[PET-OMAD-S (machine-learned potential)] Na₆Sn₂S₇ (space group C2/c), -2.25% (100) biaxial strain, out-of-plane dimension fixed: energy relative to the unstrained cell = 4.924 meV/atom, mean in-plane stress, positive in tension = -1.545 GPa